sinoite (Si₂N₂O), Al–vacancy defect pair (AlSi–VO), charge state +1 | r²SCAN (remark: such values missed their lab check) | initial-state N 1s core-level binding-energy shift relative to the perfect crystal (single atom 2.1 Å from the defect center, lower value of the 2 inequivalent sites at that distance) 0.14 eV | nitrogen 1s initial-state chemical shift in binding energy, referenced to the perfect lattice and averaged over the 2 atoms in the higher-valued of 2 distinct sets lying 2.1 Å from the centre of the defect 0.22 eV | ΔE_B(N 1s) w.r.t. perfect bulk (initial-state approx., 1 atom, 3.2 Å from defect center) 0.48 eV | ΔE_B(N 1s) w.r.t. perfect bulk (initial-state approx., 1 atom, 3.4 Å from defect center) 0.40 eV | initial-state N 1s core-level shift (CLS) in binding energy vs. pristine bulk, mean over 2 atoms 3.5 Å from the defect centre 1.63 eV | ΔE_B(N 1s) w.r.t. perfect bulk (initial-state approx., 1 atom, 3.8 Å from defect center) 1.76 eV
wurtzite AlN, Si-for-Al substitution (SiAl), charge state -1 | r²SCAN (remark: such values missed their lab check) | initial-state ΔE_B(N 1s) w.r.t. perfect crystal (avg. of 2 atoms at r = 1.8 Å from defect center, lower-valued of 2 site types at this r) -0.35 eV | N 1s BE shift vs. defect-free bulk in the initial-state approximation (single atom 1.8 Å from the defect centre, higher-valued of 2 environments at this distance) 0.01 eV | ΔE_B(N 1s) w.r.t. perfect bulk (initial-state approx., 1 atom, 2.5 Å from defect center) -1.14 eV | initial-state N 1s core-level binding-energy shift relative to the perfect crystal (single atom 3.2 Å from the defect center, lower value of the 2 inequivalent sites at that distance) -0.94 eV | nitrogen 1s initial-state chemical shift in binding energy, referenced to the perfect lattice and averaged over the 2 atoms in the higher-valued of 2 distinct sets lying 3.2 Å from the centre of the defect -0.57 eV
beta-Si₃N₄, P–vacancy defect pair (PSi–VN), N site (3 × Si, 1.73–1.74 Å), q = 0 | r²SCAN (remark: such values missed their lab check) | N 1s BE shift vs. the defect-free crystal in the initial-state approximation (single atom 2.2 Å from the defect centre, 3rd highest in value of 3 environments at this distance) 0.37 eV | initial-state N 1s core-level binding energy shift relative to the pristine crystal for an atom 2.2 Å from the defect center (2nd highest value among 3 inequivalent site types at that distance) 0.47 eV | initial-state N 1s core-level binding-energy shift relative to the perfect crystal (single atom 2.2 Å from the defect center, highest value among 3 inequivalent sites at that distance) 0.57 eV | ΔE_B(N 1s) w.r.t. perfect bulk (initial-state approx., 1 atom, 2.7 Å from defect center) 0.30 eV | initial-state N 1s core-level shift (CLS) in binding energy vs. pristine bulk, mean over 2 atoms 2.9 Å from the defect centre 0.20 eV | ΔE_B(N 1s) w.r.t. perfect bulk (initial-state approx., 1 atom, 3.2 Å from defect center) 0.05 eV
hexagonal GaN, Sn–F defect pair (Sn_Ga–Fᵢ), charge state 0 | r²SCAN (remark: such values missed their lab check) | initial-state ΔE_B(N 1s) w.r.t. perfect crystal (avg. of 2 atoms at r = 2.0 Å from defect center, lower-valued of 2 site types at this r) -0.02 eV | N 1s BE shift vs. defect-free bulk in the initial-state approximation (single atom 2.0 Å from the defect centre, higher-valued of 2 environments at this distance) 0.05 eV | initial-state N 1s core-level binding-energy shift relative to the perfect crystal (single atom 3.0 Å from the defect center, lower value of the 2 inequivalent sites at that distance) -0.40 eV | nitrogen 1s initial-state chemical shift in binding energy, referenced to the perfect lattice and averaged over the 2 atoms in the higher-valued of 2 distinct sets lying 3.0 Å from the centre of the defect -0.34 eV | ΔE_B(N 1s) w.r.t. perfect bulk (initial-state approx., 1 atom, 3.1 Å from defect center) 0.41 eV | ΔE_B(N 1s) w.r.t. perfect bulk (initial-state approx., 1 atom, 3.7 Å from defect center) 0.15 eV